Calculations on TiSb2 (I4/mcm, No. 140) with PBEsol (remark: doubtful) yield a density of electronic states g(E) within roughly 0.2 eV on either side of the Fermi level of 0.284 states/eV per atom.

Calculations on a slab cut parallel to the (101) plane of CuO (ca. 8 Å thick) with PBEsol yield a density of electronic states g(E) within roughly 0.2 eV on either side of the Fermi level of 0.689 states/eV per atom.

Calculations on the (110) Fe2PtCo surface (Pmmm, No. 47) (8.5-Å-thick slab) with PBE yield a density of electronic states g(E) within roughly 0.2 eV on either side of the Fermi level of 0.847 states/eV per atom, a spin polarization around the Fermi energy of -61.60 % and a maximum local spin moment of 3.042 μB.

Calculations on a slab cut parallel to the (110) plane of V2CB (parent-cubic {100} orientation, thickness of about 8 Å, with replacement of the outermost vanadium by titanium) with PBE yield a density of electronic states g(E) within roughly 0.2 eV on either side of the Fermi level of 0.333 states/eV per atom.